Simulation summary

When the (010) surface of Ag2SiSeTe2 (Cmc21) (7.4 Å film) is calculated with LDA, the E_vac − E_VBM is 5.42 eV. When a (11-20)-oriented surface of cesium mercury indium chloride (CsHgInCl6) (P312) (10.1 Å film) is calculated with PBEsol, the E_vac − E_VBM is 7.38 eV. We ran TASK on a (100)-oriented surface of magnesium zinc sulfide (MgZn2S3) (Cmc2_1) (11.6 Å film) and found that its E_vac − E_VBM is 6.88 eV. We ran WC on the (11-20) AlSiCN surface (P3m1) (7.7 Å film) and found that its E_vac − E_VBM is 5.20 eV. When a sheet of Li2TeI6 is calculated with HISS, the E_vac − E_VBM is 7.11 eV. When the (010) surface of Cs2TlAs (Amm2) (5.6 Å film) is calculated with HSE12, the E_vac − E_VBM is 1.81 eV. When the (10-11) surface of KNbO3 (R-3) (9.1 Å film) is calculated with rev-vdW-DF2, the E_vac − E_VBM is 6.02 eV. When the (001) surface of Ge2Si (P21) (11.7 Å film, hydrogen-capped) is calculated with HSE06, the E_vac − E_VBM is 5.22 eV. When the (010) Sr2GaSbP surface (P2_1/m) (8.8 Å film) is calculated with r²SCAN, the E_vac − E_VBM is 4.04 eV. When an atomically thin sheet of gold cobalt fluoride (AuCoF6) is calculated with r²SCAN, the E_vac − E_VBM is 8.72 eV. We ran HSEsol on the (100) surface of Rb2PdP2 (Cmcm) (13.0 Å film) and found that its E_vac − E_VBM is 2.74 eV. When the (100) Bi2O2Se surface (C2/c) (4.1 Å film) is calculated with r²SCAN, the E_vac − E_VBM is 4.76 eV. In experiments on Bi2O2Se (I4/mmm), the ionisation energy is 5.1 eV (n-type, valence band level). When the (010) Cd3HgS3Se surface (Cm) (4.2 Å film) is calculated with PBEsol, the E_vac − E_VBM is 5.94 eV. When the (10-11) Hf2CN4 surface (P-3m1) (14.2 Å film) is calculated with PBEsol, the E_vac − E_VBM is 5.60 eV. We ran HISS on a (010)-oriented surface of strontium silver zirconium sulfide (Sr2Ag2ZrS5) (C2/m) (5.8 Å film) and found that its E_vac − E_VBM is 5.46 eV. When a (11-20)-oriented surface of magnesium silver chloride (MgAgCl3) (R-3) (9.7 Å film) is calculated with HISS, the E_vac − E_VBM is 8.49 eV.